DFT-r2SCAN predicts that Cu2SiO5 [P-1] has a formation energy per atom of -1.48 eV atom⁻¹.
r2SCAN+rVV10 gives TaFe2As3 [Pmn21] a formation energy per atom of -0.28 eV atom⁻¹.
DFT-r2SCAN gives BiBeRuO5 [P-1] a formation energy per atom of -1.60 eV atom⁻¹.
r2SCAN+rVV10 gives CuIn4O3(OH)9 [P1] a formation energy per atom of -1.35 eV atom⁻¹.
r2SCAN+rVV10 predicts that CsNdHgPo3 [Cmcm] has a formation energy per atom of -1.00 eV atom⁻¹.
DFT-r2SCAN gives AuGeN [R3m] a formation energy per atom of 0.00 eV atom⁻¹.
r2SCAN+rVV10 predicts that MgMn2Rh2P4 [P21/m] has a formation energy per atom of -0.63 eV atom⁻¹.
r2SCAN+rVV10 gives SnS(P2S6) [P1] a formation energy per atom of -0.33 eV atom⁻¹.
DFT-r2SCAN gives Ga [Immm] a formation energy per atom of 0.04 eV atom⁻¹.
DFT-r2SCAN gives Mg3GeO5 [P21/m] a formation energy per atom of -2.65 eV atom⁻¹.
r2SCAN+rVV10 predicts that Co3MnSe4 [P-4m2] has a formation energy per atom of -0.42 eV atom⁻¹.
DFT-HSE06 gives Sr3VO5 [I4/mcm] a formation energy per atom of -2.85 eV atom⁻¹.